## orthorhombic Cu₅PtSc₆ in Cmmm, (010) facet, 20.5 Å film
r2SCAN+SOC results
density of states within about 0.2 eV of the Fermi level: 0.700 states/eV per atom

## tetragonal AlCuCr in P4/nmm, (110) facet, 8.3 Å film
HSE06 hybrid DFT results
density of states within about 0.2 eV of the Fermi level: 0.351 states/eV per atom

## cubic Zn₂AuTi in Fm3̄m, (110) facet, 8.7 Å film
SG4 results
density of states within about 0.2 eV of the Fermi level: 0.668 states/eV per atom

## trigonal Al₂Ga₃Y in P3̄m1, (112̄0) facet, 11.3 Å film
r2SCAN+SOC results
density of states within about 0.2 eV of the Fermi level: 0.485 states/eV per atom

## tetragonal Zr₄ScN₄ in I4/m, (001) facet, 4.5 Å film
r2SCAN+SOC results
density of states within about 0.2 eV of the Fermi level: 0.416 states/eV per atom

## Co2Pt3Cu in P4/mmm, (101) surface, 10.4 Å film
r2SCAN meta-GGA results
density of states within about 0.2 eV of the Fermi level: 0.661 states/eV per atom
spin polarisation near the Fermi level: -47.10 %
largest spin moment on one atom: 2.236 μB

## tetragonal TaZr₄N₄ in I4/m, (001) facet, 6.9 Å film
DFT (PBEsol) results
density of states within about 0.2 eV of the Fermi level: 0.509 states/eV per atom

## tetragonal Al₄Si in I4/m
DFT (PBEsol) results
density of states within about 0.2 eV of the Fermi level: 0.395 states/eV per atom